First-principles data

- orthorhombic Au2Nb2V in Fmmm, No. 69: PBEsol (remark: doubtful: it relaxed to a cell whose proportions differ from the given one's by over 8%) cell volume per atom 16 Å³/atom